First-principles data

crystal  case  functional  remark  result
N on Si's site near the interface of pseudomorphic Si0.75Ge0.25 on Si(001)  depth in Si = 3.7 Å, relative to interface 1  HSE06  one site in one model; this method missed its lab check  transition level above valence band of Si0.75Ge0.25 (+1/0) 0.17 eV; transition level above valence band of Si0.75Ge0.25 (0/-1) 0.62 eV
interstitial hydrogen near the SiO2-on-Si0.75Ge0.25(110) interface, Si0.75Ge0.25 strained to Si  depth 0.1 Å in Si0.75Ge0.25 (interface 2), 2-fold Si coordination for q = +1, 1-fold for q = -1  r²SCAN  one site in one model; its depth differs with its charge; the same calculation in HSE06 missed its lab check  transition level above valence band of Si0.75Ge0.25 (+1/-1) 0.22 eV
O vacancy with added 2 F near the interface of HfO2/SiO2 on Si0.75Ge0.25(001) strained to Si  0.1 Å from SiO2/Si0.75Ge0.25 interface 1 on the upper (001) face of Si0.75Ge0.25, within the amorphous SiO2  HSE06  one site in one model; a metastable level; this method missed its lab check  transition level above valence band of Si0.75Ge0.25 (+2/+1) 0.09 eV